Computed values

compound; symmetry; system; functional; result
potassium lithium antimonide (KLi2Sb); P63/mmc, #194; interstitial H atom (H_i); r2SCAN, against HSE06's band edges; "defect donor level below the conduction band edge 0.86 eV; acceptor level of interstitial hydrogen above the valence-band maximum 0.24 eV; ionisation energy of the defect's deepest level with respect to the closer band edge 0.24 eV"
Ba2 In1 Sb1 Te5; Cmc21, #36; interstitial H atom (H_i); r2SCAN+rVV10, against HSE06's band edges; "defect donor level below the conduction band edge 0.46 eV; acceptor ionisation energy (E_A − E_V) 0.72 eV; ionisation energy of the defect's deepest level with respect to the closer band edge 0.46 eV"